Computed values

Task: estimate the PET-OMat-S (machine-learned potential) result for AlGa₂AgLa (space group I-4m2).
Answer: minimum optical phonon frequency ω_min at the Γ point (imaginary modes negative) 58.37 cm-1